DFT results

When Ba2Cu2O3 (space group C2/m) is calculated with PBEsol, the shear modulus (Hill average) is 17.92 GPa, the Young's modulus (Hill average) is 48.18 GPa, the Poisson's ratio (Hill average) is 0.344, the longitudinal speed of sound in a polycrystal is 3.806 km/s and the transverse speed of sound in a polycrystal is 1.855 km/s. When Ag5In2Sn2 (space group P-1) is calculated with SevenNet-l3i5 (machine-learned potential) (remark: doubtful: it relaxed to a cell whose proportions differ from the given one's by over 8%), the shear modulus (Hill average) is 5.13 GPa, the Young's modulus (Hill average) is 14.93 GPa, the Poisson's ratio (Hill average) is 0.457, the longitudinal speed of sound in a polycrystal is 2.736 km/s, the transverse speed of sound in a polycrystal is 0.773 km/s and the elastic Debye temperature is 94.18 K. We ran PBEsol on Sr2AlGeAs (space group P21/m) and found that its shear modulus (Hill average) is 18.45 GPa, its Young's modulus (Hill average) is 46.43 GPa, its Poisson's ratio (Hill average) is 0.258, its longitudinal speed of sound in a polycrystal is 3.733 km/s, its transverse speed of sound in a polycrystal is 2.131 km/s and its elastic Debye temperature is 230.6 K. We ran MACE-MPA-0 (machine-learned potential) on HfNb2VC4 (space group I4/mmm) and found that its shear modulus (Hill average) is 180.3 GPa, its Young's modulus (Hill average) is 447.7 GPa, its elastic constant C11 is 612.1 GPa, its elastic constant C12 is 128.3 GPa, its elastic constant C13 is 125.8 GPa and its elastic constant C33 is 612.2 GPa. When Ir8Cu2Al5Ga (space group Amm2) is calculated with PET-OMAD-S (machine-learned potential), the shear modulus (Hill average) is 102.7 GPa, the Young's modulus (Hill average) is 267.8 GPa, the highest zone-centre vibration of the computed cell is 376.6 cm⁻¹, the energy of mixing from Ir4CuGa3 and Ir4CuAl3 in the I4/mmm structure is 1.727 meV/atom, the Poisson's ratio (Hill average) is 0.304 and the longitudinal speed of sound in a polycrystal is 4.983 km/s. When HfZr2TiMo2O12 (space group P1) is calculated with SevenNet-l3i5 (machine-learned potential), the shear modulus (Hill average) is 62.39 GPa, the Young's modulus (Hill average) is 166.3 GPa, the highest zone-centre vibration of the computed cell is 710.6 cm⁻¹, the energy of mixing from ZrTiMoO6 and HfZrMoO6 in the Cm structure is -2.160 meV/atom, the Poisson's ratio (Hill average) is 0.332 and the longitudinal speed of sound in a polycrystal is 6.223 km/s. When NaTaN2 (space group I-42d) is calculated with PET-OMAD-S (machine-learned potential), the shear modulus (Hill average) is 34.83 GPa, the Young's modulus (Hill average) is 89.17 GPa, the elastic constant C11 is 112.4 GPa, the elastic constant C12 is 34.37 GPa, the elastic constant C13 is 54.98 GPa and the elastic constant C33 is 94.83 GPa. We ran PET-OMat-S (machine-learned potential) on SrCaMgP2 (space group Cmc21) and found that its shear modulus (Hill average) is 29.77 GPa, its Young's modulus (Hill average) is 72.95 GPa, its Poisson's ratio (Hill average) is 0.225, its longitudinal speed of sound in a polycrystal is 5.450 km/s, its transverse speed of sound in a polycrystal is 3.247 km/s and its elastic Debye temperature is 365.2 K. We ran MACE-MPA-0 (machine-learned potential) on ScPdP (space group Pnma) and found that its shear modulus (Hill average) is 67.15 GPa, its Young's modulus (Hill average) is 174.2 GPa, its Poisson's ratio (Hill average) is 0.297, its longitudinal speed of sound in a polycrystal is 6.078 km/s, its transverse speed of sound in a polycrystal is 3.267 km/s and its elastic Debye temperature is 430.6 K. When B1 zinc(II) oxide is calculated with PBEsol, the shear modulus (Hill average) is 69.42 GPa, the Young's modulus (Hill average) is 185.2 GPa, the elastic constant C11 is 254.9 GPa, the elastic constant C12 is 150.8 GPa, the elastic constant C44 is 84.17 GPa and the Poisson's ratio (Hill average) is 0.334. Experiment gives ZnO (P63mc) a shear modulus of 45.6 GPa (polycrystal, 298 K, density 5700 kg/m3, read from graph) and a Young's modulus of 120 GPa (303 K). Experiment gives ZnO (zincite, P63mc) a Poisson's ratio of 0.357. We ran MACE-MPA-0 (machine-learned potential) on Ag2BiAlS4 (space group Pmn21) and found that its shear modulus (Hill average) is 6.97 GPa, its Young's modulus (Hill average) is 19.54 GPa and its Poisson's ratio (Hill average) is 0.402. We ran PET-OMAD-S (machine-learned potential) on KAuTe2 (space group P4/mbm) and found that its shear modulus (Hill average) is 9.03 GPa, its Young's modulus (Hill average) is 23.66 GPa, its elastic constant C11 is 23.34 GPa, its elastic constant C12 is 12.44 GPa, its elastic constant C13 is 16.46 GPa and its elastic constant C33 is 76.40 GPa. When CdAt2 (space group R-3m) is calculated with PET-MAD-S 1.6+D3(BJ) (machine-learned potential), the shear modulus (Hill average) is 8.82 GPa, the Young's modulus (Hill average) is 22.79 GPa, the elastic constant C11 is 34.42 GPa, the elastic constant C12 is 15.14 GPa, the elastic constant C13 is 10.41 GPa and the elastic constant C33 is 26.33 GPa. We ran PET-OMat-S+D3(BJ) (machine-learned potential) on InGa4PAs4 (space group R3m) and found that its shear modulus (Hill average) is 34.98 GPa, its Young's modulus (Hill average) is 89.03 GPa, its elastic constant C11 is 116.7 GPa, its elastic constant C12 is 41.20 GPa, its elastic constant C13 is 34.61 GPa and its elastic constant C33 is 133.6 GPa. We ran PET-OMat-S (machine-learned potential) on Co4Ni8Cu (space group C2/m) and found that its shear modulus (Hill average) is 91.33 GPa, its Young's modulus (Hill average) is 235.9 GPa, its Poisson's ratio (Hill average) is 0.291, its longitudinal speed of sound in a polycrystal is 5.854 km/s, its transverse speed of sound in a polycrystal is 3.176 km/s and its elastic Debye temperature is 476.6 K. When Mg2Cd2HgSeTe4 (space group Cm) is calculated with HSE06, the shear modulus (Hill average) is 14.60 GPa, the Young's modulus (Hill average) is 39.07 GPa, the energy of mixing from Cd4HgSeTe4 and Mg4HgSeTe4 in the Imm2 structure is 1.373 meV/atom, the Poisson's ratio (Hill average) is 0.337, the longitudinal speed of sound in a polycrystal is 3.352 km/s and the transverse speed of sound in a polycrystal is 1.660 km/s.